DFT results

formula  space group  system  theory  remark  result  observed
NaCrSe2  C2/m  -  r2SCAN  not the ground state  hole mass (harmonic mean over directions) 0.464 m_e; largest spin moment on one atom 3.075 μB  NaCrSe2 (R-3m): ordered moment 2.36 μB (for Cr, powder neutron diffraction)
BaSr2Zr3O9  P-3m1  -  PBEsol  doubtful  hole mass (harmonic mean over directions) 1.226 m_e  -
10H-zinc monosulfide  -  (0001) in-plane biaxial strain of -0.8%  PBE  -  hole mass (harmonic mean over directions) 0.420 m_e; energy relative to the unstrained cell 1.397 meV/atom; mean in-plane stress, positive in tension -1.130 GPa  unstrained ZnS (phase not stated): hole mass 0.58 m_e (300 K, zincblende and wurtzite not distinguished)
BST 50/50 (BaSrTi2O6)  Fm-3m  uniaxial strain ε = -3% along [111]  PBEsol  doubtful  hole mass (harmonic mean over directions) 1.081 m_e  -
GaVC2  P6_3mc  -  RPBE  -  hole mass (harmonic mean over directions) 0.545 m_e  -
YAlN2  P4/mmm  -  LDA  -  hole mass (harmonic mean over directions) 0.249 m_e  -
ordered GaP0.4As0.6  R3m  (0001) in-plane biaxial strain of -1.5%  PBE  -  hole mass (harmonic mean over directions) 0.109 m_e; energy relative to the unstrained cell 5.219 meV/atom; mean in-plane stress, positive in tension -2.537 GPa  -
CsTlSnF6  P3m1  -  PBEsol  doubtful  hole mass (harmonic mean over directions) 2.976 m_e  -
InGaP2  Cm  +0.75% uniaxial strain along [100]  PBEsol  -  hole mass (harmonic mean over directions) 0.169 m_e  -
PbCdSe2  Cm  with the lattice vectors of PbZnSe2  mBJ  doubtful  hole mass (harmonic mean over directions) 0.286 m_e  -
Li2CuCl3  P-3m1  -  PBEsol  -  hole mass (harmonic mean over directions) 2.484 m_e  -
Ag2TaNbO6  R3  +4.5% (0001) biaxial strain, out-of-plane dimension fixed  PBEsol  doubtful  hole mass (harmonic mean over directions) 2.926 m_e  -